compound	symmetry	theory	formation energy [eV per atom]
SnCsTe<sub>2</sub>S	P1, triclinic	r2SCAN	-0.68